{"compound": "silanol-terminated SiO2 (α-cristobalite, (101) face) with 4.9 single ≡Si–OH sites per nm²", "system": "Ga atom (in C2H4Ga; bonded to 2 C, and to 2 O of the surface) of the adsorbed product of the step O-GaEt2* → O-Ga(CH2CH2)* + C2H6 (earlier: GaEt3 binds at O-H and loses Et as C2H6), surface coverage 0.61 nm⁻²", "method": "PBEsol ΔSCF on r²SCAN+rVV10 geometries", "remark": "not checked against measurements; the product may have lower forms", "Ga 2p3/2 CLS relative to gas-phase GaEt3 reference (Ga bonded to 3 C) [eV]": 0.35}
{"compound": "clean GaN(10-10) slab", "system": "surface Ga atom (bonded to 3 N, and to Co of the adsorbate; 0.1 Å above the adsorbate-free surface's top heavy atom) beside intact adsorbed CoCp(CO)2, surface coverage 1.01 nm⁻²", "method": "HSE06 ΔSCF on r²SCAN+rVV10 geometries", "remark": "its lab check passed, but had no case like this", "Ga 2p3/2 chemical shift referenced to the substrate's own Ga 2p3/2 line [eV]": 0.54}
{"compound": "adsorbate-free Ta(110)", "system": "Ga atom (in C2H6Ga; bonded to 2 C, and to 4 Ta of the surface) of the adsorbed product of the step GaMe3 → GaMe2* + Me*, surface coverage 0.81 nm⁻²", "method": "PBEsol ΔSCF on r²SCAN+rVV10 geometries", "remark": "not checked against measurements; the product may have lower forms", "work-function-corrected Ga 2p3/2 core-level shift relative to Ga bonded to 3 C in gaseous GaMe3 (adsorbate-free surface Φ added) [eV]": -2.04}